DFT results

Calculations on V$_5$Ta$_9$Ti$_4$Ge$_6$C$_{12}$ (P3m1) with r2SCAN yield a misfit strain for the best symmetry-preserving match to 4H-SiC(0001) of 1.2 %, a misfit strain for the best simple symmetry-preserving match to 4H-SiC(0001) of 1.2 % and a strain ε of the best simple epitaxial fit to 4H-SiC(0001) of 1.2 %.